With HSE, we obtain for InSnAu<sub>4</sub>Sb<sub>2</sub>Bi<sub>4</sub> [Pm, monoclinic] an excess enthalpy over a mechanical mixture of R3m InAu<sub>2</sub>SbBi<sub>2</sub> and R3m SnAu<sub>2</sub>SbBi<sub>2</sub> of 2.139 meV per atom.